{"compound": "cubic ZrZnCuIn", "space_group": "F-43m", "method": "PBEsol", "bulk modulus [GPa]": 116}
{"compound": "Lu6N3S2O", "space_group": "C2/m", "method": "HSE12s+SOC", "electronic DOS in a window of about ±0.4 eV centered on the Fermi energy [states/eV per atom]": 0.225}
{"compound": "AlGa3S4Te2", "space_group": "Cm", "method": "r²SCAN", "calculated energy band gap [eV]": 2.43}
{"compound": "tetragonal NbW3", "space_group": "P42/mmc", "method": "HSE06", "C33 [GPa]": 526.9, "C44 [GPa]": 65.58, "ν_VRH": 0.340, "polycrystalline longitudinal elastic wave velocity vl [km s⁻¹]": 5.128, "polycrystalline shear wave velocity [km s⁻¹]": 2.526, "elastic Debye temperature θD [K]": 332.0}
{"compound": "monoclinic KSbS2", "space_group": "C2/c", "system": "uniaxial [010] strain of -0.75%", "method": "r²SCAN", "energy difference ΔE with respect to the unstrained lattice [meV atom⁻¹]": 0.069, "uniaxial tensile stress (negative in compression) [GPa]": -0.104}
{"compound": "Nb3AsP2", "space_group": "P-6m2", "method": "r²SCAN", "remark": "doubtful", "electrical resistivity at 300 K [micro-ohm cm]": 25.5}
{"compound": "LiCa2NSe", "space_group": "P4/mmm", "system": "on the lattice of LiCa2NTe", "method": "HSEsol", "calculated Eg (direct) [eV]": 1.820}
{"compound": "tetragonal HfNi2Cu", "space_group": "I4/mmm", "method": "LAK", "electronic DOS in a window of about ±0.2 eV centered on the Fermi energy [states/eV per atom]": 0.392, "average Fermi velocity [10⁵ m/s]": 4.807}